With LAK on r2SCAN geometries, we obtain for an O atom (bonded to 1 Ga and 3 Zn; to 1 Ga and 2 Zn without the defect; 2.57 Å from the defect) at an O vacancy with one H 2.6 Å away (charge -1; as H on metal; the missing O was bonded to 2 In and 2 Zn; the metals nearest to the vacant site are In at 1.6 Å, In at 2.0 Å, Zn at 2.2 Å, Zn at 2.3 Å and Ga at 3.4 Å) in amorphous InGaZnO₄ with a low mass density of 5.24 g cm⁻³ (remark: such values missed their lab check; a learned potential made the glass; metals trap two of the electrons, and in HSE06 such forms are almost never as stable as charge +1) a ¹⁷O C_Q of 3.69 MHz.

With r2SCAN with semicore states, we obtain for an O atom (bonded to 4 Zn at 1.89 to 2.03 Å) in non-crystalline Ga-Zn oxide of metal composition Ga:Zn = 1:1 (quenched structure 3, no defects) (remark: such values missed their lab check; a learned potential made the glass) a ¹⁷O C_Q of -1.42 MHz.

Calculations on an O atom (bonded to 4 In; 3.91 Å from the defect) at interstitial H (charge -1; as a hydroxyl; nearest metals Ga at 2.4 Å, In at 2.5 Å, In at 2.8 Å, In at 3.0 Å and In at 3.6 Å) in amorphous multicomponent oxide with In, Ga and Zn cations in a mole ratio of 3:2:1 with HSE06 on r2SCAN geometries (remark: such values missed their lab check; a learned potential made the glass; it may ionize in a larger cell; metals trap two of the electrons, and in HSE06 such forms are almost never as stable as charge +1) yield a ¹⁷O C_Q of -1.57 MHz.

With DFT (r2SCAN), we obtain for an O atom (bonded to 2 In and 1 Ga; 2.96 Å from the defect) at an O vacancy holding two H (charge +2; as one H on metal and a hydroxyl; the missing O was bonded to 2 In and 1 Ga; nearest metals Ga at 1.9 Å, In at 2.2 Å, In at 2.2 Å, In at 3.4 Å and In at 3.7 Å) in non-crystalline In-Ga oxide of metal composition In:Ga = 2:1 (remark: such values missed their lab check; a learned potential made the glass) a ¹⁷O C_Q of 4.78 MHz and an electric-field-gradient (EFG) asymmetry η of 0.79.

With DFT (r2SCAN), we obtain for an O atom (bonded to 3 Ga; 3.17 Å from the defect) at interstitial H (charge +1; as a hydroxyl; nearest metals Ga at 2.5 Å, Ga at 2.6 Å, Ga at 2.8 Å, Ga at 2.9 Å and In at 3.1 Å) in non-crystalline In-Ga oxide of metal composition In:Ga = 1:2 (remark: such values missed their lab check; a learned potential made the glass; includes a lasting rearrangement of the glass) a ¹⁷O C_Q of 5.94 MHz and an electric-field-gradient (EFG) asymmetry η of 0.50.

Calculations on an O atom (bonded to 1 In and 3 Zn; 3.11 Å from the defect) at an O vacancy holding one H (charge -1; as H on metal; the missing O was bonded to 2 In and 2 Zn; nearest metals Zn at 1.8 Å, In at 1.8 Å, Zn at 2.3 Å, In at 2.3 Å and Zn at 3.3 Å) in non-crystalline In-Zn oxide of metal composition In:Zn = 2:1 with HSE06 on r2SCAN geometries (remark: such values missed their lab check; a learned potential made the glass; the structure isn't a minimum in HSE06; it may ionize in a larger cell; metals trap two of the electrons, and in HSE06 such forms are almost never as stable as charge +1) yield a ¹⁷O C_Q of 1.32 MHz.

With LAK on r2SCAN geometries, we obtain for an O atom (bonded to 2 Ga and 1 Zn; 3.08 Å from the defect) at interstitial H (charge -1; as H on metal; nearest metals In at 1.7 Å, Zn at 2.7 Å, Zn at 2.9 Å, Ga at 3.3 Å and Ga at 3.8 Å) in amorphous multicomponent oxide with In, Ga and Zn cations in a mole ratio of 2:3:1 (remark: such values missed their lab check; a learned potential made the glass; usually not the lowest form at this charge; includes a lasting rearrangement of the glass) a ¹⁷O C_Q of 5.00 MHz.

Calculations on an O atom (neighbours Ga at 1.86 Å (which has 4 O), Ga at 1.91 Å (4 O), Ga at 2.03 Å (4 O); 1.69 Å from the defect) at an O vacancy (charge +2; the missing O was bonded to 3 Ga; nearest metals Ga at 2.2 Å, Ga at 2.3 Å, Ga at 2.3 Å, Ga at 3.4 Å and In at 3.4 Å) in non-crystalline In-Ga oxide of metal composition In:Ga = 1:5 with LAK on r2SCAN geometries (remark: such values missed their lab check; a learned potential made the glass) yield a ¹⁷O C_Q of 5.29 MHz and an electric-field-gradient (EFG) asymmetry η of 0.28.

Calculations on an O atom (bonded to 2 In and 2 Zn; to 2 In and 1 Zn without the defect; 3.90 Å from the defect) at interstitial H (charge +1; as a hydroxyl; nearest metals Zn at 2.4 Å, Zn at 2.6 Å, Zn at 2.8 Å, Ga at 2.9 Å and In at 3.0 Å) in amorphous In-Ga-Zn oxide (In:Ga:Zn = 1:1:2) with LAK on r2SCAN geometries (remark: such values missed their lab check; a learned potential made the glass; includes a lasting rearrangement of the glass) yield a ¹⁷O C_Q of -1.77 MHz.

With LAK on r2SCAN geometries, we obtain for an O atom (bonded to 2 Ga and 1 Zn; 3.75 Å from the defect) at an O vacancy (charge +2; the missing O was bonded to 1 Ga and 3 Zn; nearest metals Ga at 2.0 Å, Zn at 2.1 Å, Zn at 2.6 Å, Zn at 2.7 Å and Ga at 3.2 Å) in non-crystalline Ga-Zn oxide of metal composition Ga:Zn = 1:5 (remark: such values missed their lab check; a learned potential made the glass) a ¹⁷O C_Q of 4.77 MHz.

Calculations on an O atom (bonded to 1 Ga and 2 Zn; 3.19 Å from the defect) at an O vacancy holding one H (charge +1; as H on metal; the missing O was bonded to 1 Ga and 2 Zn; nearest metals Zn at 1.8 Å, Ga at 1.8 Å, Ga at 2.8 Å, Zn at 2.9 Å and Zn at 3.4 Å) in amorphous multicomponent oxide with In, Ga and Zn cations in a mole ratio of 1:3:6 with HSE06 on r2SCAN geometries (remark: such values missed their lab check; a learned potential made the glass) yield a ¹⁷O C_Q of 5.27 MHz.

With LAK on r2SCAN geometries, we obtain for an O atom (bonded to 2 Ga and 1 Zn; 2.81 Å from the defect) at an O vacancy (charge 0; the missing O was bonded to 3 Ga; nearest metals Ga at 1.4 Å, Ga at 1.6 Å, Ga at 2.0 Å, Zn at 3.4 Å and Ga at 3.5 Å) in amorphous Ga-Zn oxide (Ga:Zn = 2:1) (remark: such values missed their lab check; a learned potential made the glass) a ¹⁷O C_Q of 5.58 MHz.